Simulation summary

rev-vdW-DF2//r²SCAN+rVV10 run on α-cristobalite SiO2(101) with 4.9 Si-H per nm², etch step (*O)3SiH + HF(g) + NH3(g) → (*O)3SiF + H2(g) + NH3(g) (HF replacing H, with NH3 as the proton's relay), 1.63 nm² cell (remark: r2SCAN+rVV10 missed its lab check on barriers; a higher saddle may lie on the way; the saddle covers only a later part of the step; the saddle covers only part of the step) finished: reverse barrier from the adsorbed products = 1.38 eV
HSE06-D3(BJ)//r²SCAN+rVV10 run on chlorine-passivated Si0.5Ge0.5(100)-2×1 surface with a single Cl bonded to every dimer atom, etch step (*Ge)SiCl3 + *Ge-Cl → *Ge-*Ge + SiCl4(g), where the two that stay were already bonded before the step (SiCl4 leaving, with a neighbour's Cl; once the site has reacted with 2 HCl), at the Si that starts bonded to Cl at 2.03, Cl at 2.03, Cl at 2.04 and Ge at 2.43 Å, whose 2.43 Å bond breaks, 1.22 nm² cell (remark: r2SCAN+rVV10 missed its lab check on barriers; includes the strain of a crowded layer; may include the relief of strain in an etched pit; one random arrangement of the alloy) finished: reverse barrier from the adsorbed products = 0.91 eV
rev-vdW-DF2//r²SCAN+rVV10 run on Si(100)(2×1)-H, one H atop each dimer atom, etch step Cl(g) → Cl (on its neighbour Si), with none of the surface's bonds parted (the first reaction of Cl• near the Si-Si back bond of (*Si)2SiCl2; once the site has reacted with 1 HCl), 1.18 nm² cell (remark: r2SCAN+rVV10 missed its lab check on barriers; a barrierless path may exist; a structure isn't fully relaxed; another bond may react more easily; its electronic state is in doubt; semilocal DFT tends to lower or remove radicals' barriers; the etchant has already bound at the start; the saddle covers only part of the step; the saddle may be that of another motion) finished: reverse activation energy = 0.06 eV
rev-vdW-DF2//r²SCAN+rVV10 run on hydroxyl-terminated m-HfO2(-111) with 2.3 terminal and 2.3 bridging OH groups per nm², etch step *Hf + *OH + HF(g) → *Hf-F + H2O(g) (HF turning OH into H2O), 1.31 nm² cell (remark: not checked against measurements; a barrierless path may exist; a higher saddle may lie on the way; a lower path may exist; the saddle covers only a later part of the step; the saddle covers only part of the step) finished: reverse barrier from the adsorbed products = 0.06 eV
HSE run on O vacancy near the interface of SiO2 on Si0.75Ge0.25(001) strained to Si, 0.9 Å into the Si0.75Ge0.25 from interface 1, total charge 0, reaction: Si-Si + HF → Si-F + H-Si (remark: one path at one site in one model; not checked against measurements) finished: reverse activation energy = 2.38 eV
HISS run on Si dangling bond (Ge, O, Si back bonds) near the interface in HfO2/SiO2/Si0.75Ge0.25(001) strained to match Si, 0.6 Å into the Si0.75Ge0.25 from interface 1, the upper (001) face of Si0.75Ge0.25 against SiO2, total charge 0, reaction: Si• + H2S → Si-SH + H (remark: one path at one site in one model; the released atom ends up bonded, not free; an end point may not be fully relaxed; more than one step, with one saddle converged; the path dips below its end; not checked against measurements) finished: reverse activation energy = 0.33 eV